Calculated properties

r2SCAN+rVV10 gives La,Y-codoped polar orthorhombic (Pca2_1) HfO2 with La on 3.12% and Y on 3.12% of the cation sites and compensating vacancies on 1.56% of the O sites (no applied stress, one SQS realization with cell contents Hf30LaYO63) an average Born effective charge of La of 4.24 e, an average Born effective charge of Hf of 5.18 e, an average Born effective charge of Y of 3.99 e and an average Born effective charge of O of -2.60 e.